Computed values

* AlB2 (#191): vdW-DF2 density of states N(E) averaged over approximately E_F ± 0.2 eV 0.133 states/eV per atom